{"compound": "CH3CH(CH3)OH adsorbed on CH2CHCH2-precovered Rh(111) with 3.0 CH2CHCH2 per nm²", "system": "simulation cell of 1.01 nm² in the surface plane", "method": "rev-vdW-DF2", "remark": "this method missed its lab check on clean surfaces; it binds differently on the clean surface", "E_ads − E_ads(clean surface), positive if weaker [eV]": 0.15}